Calculated properties

When Ba2AuP in I41/amd is calculated with r2SCAN+rVV10, the lattice thermal conductivity in its best direction at 300 K by the Boltzmann equation in r2SCAN is 1.94 W/(m K).

When tetragonal LiBe2AlSe4 in I-4, #82 (temperature: 300) is calculated with r2SCAN meta-GGA, the lattice thermal conductivity in its best direction at 300 K by the Boltzmann equation in r2SCAN is 25.10 W/(m K), the mean lattice thermal conductivity with one isotope of each element at 300 K by the Boltzmann equation in r2SCAN is 27.90 W/(m K), the share of the heat-carrying phonons' scattering that is by four-phonon collisions at 300 K by the Boltzmann equation in r2SCAN is 7.1 %, the free path beyond which half of the heat is carried at 300 K by the Boltzmann equation in r2SCAN is 165.9 nm, the lattice thermal conductivity along a at 300 K by the Boltzmann equation in r2SCAN is 25.10 W/(m K) and the lattice thermal conductivity along b at 300 K by the Boltzmann equation in r2SCAN is 25.10 W/(m K).

We ran r2SCAN meta-GGA on orthorhombic K3TlZn2Si2Te8 in P222, #16 (temperature: 300) and found that its lattice thermal conductivity in its best direction at 300 K by the Boltzmann equation in r2SCAN is 0.78 W/(m K), its mean lattice thermal conductivity with one isotope of each element at 300 K by the Boltzmann equation in r2SCAN is 0.43 W/(m K), its share of the heat-carrying phonons' scattering that is by four-phonon collisions at 300 K by the Boltzmann equation in r2SCAN is 26.8 %, its free path beyond which half of the heat is carried at 300 K by the Boltzmann equation in r2SCAN is 2.6 nm, its lattice thermal conductivity along a at 300 K by the Boltzmann equation in r2SCAN is 0.22 W/(m K) and its lattice thermal conductivity along b at 300 K by the Boltzmann equation in r2SCAN is 0.25 W/(m K).

When delafossite AuAlO2 in R-3m, #166 (temperature: 300) is calculated with r2SCAN meta-GGA, the lattice thermal conductivity in its best direction at 300 K by the Boltzmann equation in r2SCAN is 40.82 W/(m K), the mean lattice thermal conductivity with one isotope of each element at 300 K by the Boltzmann equation in r2SCAN is 39.02 W/(m K), the share of the heat-carrying phonons' scattering that is by four-phonon collisions at 300 K by the Boltzmann equation in r2SCAN is 11.9 %, the free path beyond which half of the heat is carried at 300 K by the Boltzmann equation in r2SCAN is 48.7 nm, the lattice thermal conductivity along a at 300 K by the Boltzmann equation in r2SCAN is 40.82 W/(m K) and the lattice thermal conductivity along b at 300 K by the Boltzmann equation in r2SCAN is 40.82 W/(m K).